Calculated properties

[transition-state theory on optB88-vdW//r2SCAN+rVV10] amorphous SiO2 surface bearing 4.1 OH groups per nm², reaction O-H* + Ru(tmm)(CO)3 → O-Ru(CO)3(tmm·H)* (Ru(tmm)(CO)3 = tricarbonyl(trimethylenemethane)ruthenium) at a full inhibitor layer of acetic acid (bound by AcOH + OH* → C2H3O2* + H2O; 3.4 per nm²), less one molecule per cell,, 1.45 nm² cell, gas at 10 Pa (remark: not checked against measurements; one patch of a glass that a learned potential made; the product can fall back, so it assumes a further step that takes 1 s; the slab has a lower form; with estimated vibrations): log10 of the net rate per site in s⁻¹, ignoring competing reactions (150 °C) = -7.5, log10 of the net rate per site in s⁻¹, ignoring competing reactions (250 °C) = -8.7, log10 of the net rate per site in s⁻¹, ignoring competing reactions (350 °C) = -9.6